Computed values

crystal, symmetry, case, theory, remark, result
cubic yttrium oxide, Ia-3, "Ge-on-Y substitution next to a N-on-O substitution, charge -1, spin 1/2, on the Y site with 6 O at a mean 2.28 Å, about C1 symmetry, nucleus: Ge with 1 N at 1.82 Å and 2 O at 1.91 to 1.95 Å, part of the defect and with the most spin", HSE06, this charge is never the stable one; the isotropic part lacks core polarization, isotropic hyperfine coupling A_iso of the ⁷³Ge nucleus -687 MHz; b(⁷³Ge) (hyperfine tensor with A∥ = a + 2b) -18.6 MHz
hexagonal AlCTa2, P63/mmc, "vacancy-assisted Sc migration, starting from Sc_Al + V_Al, lowest-energy pair with Sc moved to the Ta site", RPBE on r2SCAN geometries, the same calculation in r2SCAN missed its lab check; diffusion in real samples may be far faster, "activation energy of diffusion with equilibrium vacancies, referenced to bulk Al 3.70 eV"